Relaxed structures from a DFT study of the gas-phase protolysis Ta(OH)3I2 + H2O → Ta(OH)4I + HI

They can include metastable forms and fragments. Learned potentials proposed many of the starting structures.

A free molecule (4 H, 1 I, 4 O and 1 Ta atoms, singlet), relaxed in ωB97X-D3(BJ):
10
pbc="F F F"
Ta -0.008 0.012 -0.035
I 0.577 -0.907 2.486
O 0.623 -0.811 -1.623
H 1.45 -0.536 -2.035
O -1.488 -1.165 0.139
H -1.816 -1.803 0.776
O -1.084 1.537 -0.371
H -2.037 1.459 -0.498
O 1.572 1.032 0.231
H 2.211 1.183 0.931

The reactants' complex (5 H, 2 I, 4 O and 1 Ta atoms, singlet), relaxed in ωB97X-D3(BJ):
12
pbc="F F F"
Ta 0.275 -0.325 0.174
I -0.692 0.978 2.432
I -2.38 -1.046 -0.298
O 0.556 -0.708 -1.659
H -0.008 -1.204 -2.262
O 0.621 -1.961 0.998
H 0.081 -2.733 1.192
O 1.899 0.549 0.473
H 2.278 1.236 1.028
O -0.496 1.655 -0.719
H -0.95 2.111 0.013
H -1.183 1.448 -1.372

The reactants' complex (5 H, 2 I, 4 O and 1 Ta atoms, singlet), relaxed in ωB97X-D3(BJ):
12
pbc="F F F"
Ta 0.235 -0.363 0.155
I -0.821 0.825 2.44
I -2.418 -0.81 -0.592
O 0.647 -0.627 -1.67
H 0.114 -0.994 -2.382
O 0.382 -2.079 0.866
H -0.223 -2.821 0.953
O 1.884 0.358 0.661
H 2.244 0.943 1.333
O -0.308 1.741 -0.62
H -1.011 1.638 -1.283
H -0.726 2.19 0.137

An intermediate (5 H, 2 I, 4 O and 1 Ta atoms, singlet), relaxed in ωB97X-D3(BJ):
12
pbc="F F F"
Ta 0.064 -0.754 0.171
I -1.573 -2.329 -1.276
I 0.633 3.11 0.259
O 1.711 -0.091 -0.36
H 1.865 0.883 -0.386
O -0.717 0.286 1.48
H -0.553 1.267 1.458
O 0.623 -2.213 1.162
H 0.638 -3.126 1.451
O -0.681 0.677 -1.309
H -1.601 0.664 -1.607
H -0.408 1.626 -1.043
